At the PBEsol level, Ta3ZrSi3GeTe4 (Cm, monoclinic) (remark: doubtful: it includes the strain energy of another functional's geometry) shows a formation energy referenced to the I4mm phases of ZrTa3Si4Te4 and ZrTa3Ge4Te4 of 3.393 meV per atom.